First-principles data

## Ag3GaSiO5 [P4/n]
r2SCAN results
D_calc: 6.26 g cm⁻³
formation energy with respect to competing phases: 46 meV atom⁻¹
atomisation energy per atom: 4.51 eV per atom

## InMo3N5 [Pmm2]
r2SCAN results
D_calc: 7.66 g cm⁻³
formation energy with respect to competing phases: 63 meV atom⁻¹
atomisation energy per atom: 5.20 eV per atom
DOS at the Fermi level: 0.23 per eV per atom

## LaCuZrN2 [P21/m], no spin
r2SCAN results
D_calc: 7.24 g cm⁻³
atomisation energy per atom: 5.95 eV per atom
DOS at the Fermi level: 0.236 per eV per atom

## PmTaBr8 [P-1]
r2SCAN results
D_calc: 4.41 g cm⁻³
formation energy with respect to competing phases: 5 meV atom⁻¹